r2SCAN on HSE06 geometries run on α-Al2O3 (space group R-3c, #167), Mn-for-Al substitution (MnAl), charge -1, spin 5/2, about C3 symmetry, nucleus: O with 3 Al at 1.80 to 1.92 Å and 1 Mn at 1.99 Å, 1.99 Å from the atom with the most spin, mean of 3 alike (remark: in a test radical the isotropic part was over 25% off the all-electron value) finished: a_iso(¹⁷O) = -8.04 MHz, uniaxial hyperfine constant b of the oxygen-17 nucleus (A∥ = a + 2b) = -1.33 MHz
r2SCAN on HSE06 geometries run on monoclinic HfO2 (space group P2_1/c, #14), Nb-for-Hf substitution next to an O-site vacancy (NbHf–VO), charge +2, spin 1/2, on the O site with 3 Hf at a mean 2.08 Å, about C1 symmetry, nucleus: O with 1 Nb at 2.02 Å and 3 Hf at 2.17 to 2.30 Å, 2.02 Å from the atom with the most spin (remark: in a test radical the isotropic part was over 25% off the all-electron value) finished: a_iso(¹⁷O) = -11.1 MHz, uniaxial hyperfine constant b of the oxygen-17 nucleus (A∥ = a + 2b) = -3.55 MHz
r2SCAN on HSE06 geometries run on baddeleyite (ZrO2), C-for-O substitution next to a Si-for-Zr substitution (CO–SiZr), charge -1, spin 1/2, on the O site with 4 Zr at a mean 2.21 Å, about C1 symmetry, nucleus: O with 3 Zr at 2.07 to 2.13 Å, 2.58 Å from the atom with the most spin (remark: this charge is never the stable one; in a test radical the isotropic part was over 25% off the all-electron value) finished: a_iso(¹⁷O) = -30.5 MHz, uniaxial hyperfine constant b of the oxygen-17 nucleus (A∥ = a + 2b) = -11.8 MHz
PBEsol on HSE06 geometries run on beta-Ga2O3 (space group C2/m, #12), Li-for-Ga substitution (LiGa), charge +1, spin 3/2, on the Ga site with 4 O at a mean 1.84 Å, about Cs symmetry, nucleus: O with 2 Ga at 1.89 to 2.01 Å and 1 Li at 1.92 Å, 2.98 Å from the atom with the most spin, mean of 2 alike (remark: the ground state is unsure) finished: a_iso(¹⁷O) = -10.8 MHz, uniaxial hyperfine constant b of the oxygen-17 nucleus (A∥ = a + 2b) = -31.8 MHz, ¹⁷O nuclear quadrupole coupling e²Qq/h = -7.84 MHz, Voronoi atomic spin population ρ = 0.637 electrons
PBEsol on HSE06 geometries run on hexagonal GeO2, N-for-O substitution next to the H interstitial (N_O–H_i), charge +1, spin 1/2, about C1 symmetry, nucleus: O with 2 Ge at 1.74 to 1.75 Å, 3.27 Å from the atom with the most spin finished: a_iso(¹⁷O) = -3.15 MHz, uniaxial hyperfine constant b of the oxygen-17 nucleus (A∥ = a + 2b) = -2.58 MHz, ¹⁷O nuclear quadrupole coupling e²Qq/h = -7.04 MHz, Voronoi atomic spin population ρ = 0.016 electrons
r2SCAN on HSE06 geometries run on HfZrO4 (space group Pc), Al on Hf's site next to Al on Zr's site, polar orthorhombic phase, Hf and Zr in alternate (001) planes, charge -1, spin 1/2, about C1 symmetry, nucleus: O with 1 Al at 1.95 Å, 1 Hf at 2.04 Å and 1 Zr at 2.17 Å, 2.46 Å from the atom with the most spin (remark: this charge is never the stable one; in a test radical the isotropic part was over 25% off the all-electron value) finished: a_iso(¹⁷O) = -26.2 MHz, uniaxial hyperfine constant b of the oxygen-17 nucleus (A∥ = a + 2b) = -21.9 MHz